Calculated properties

- Zr2Rh2AsP in P-4m2: RPA@r²SCAN mixing enthalpy with respect to F-43m ZrRhAs and F-43m ZrRhP 5.434 meV atom⁻¹
- Zr₄Rh₄As₃P in No. 215: HSE06 (remark: doubtful: it includes the strain energy of another functional's geometry) mixing enthalpy with respect to F-43m ZrRhAs and F-43m ZrRhP 3.612 meV atom⁻¹